First-principles data

Q: What does GGA-PBEsol give for Ge1 O8 Si3 [Fmm2] (remark: doubtful)?
A: The hole effective mass m$_h$* harmonically averaged over directions is 1.621 m_e.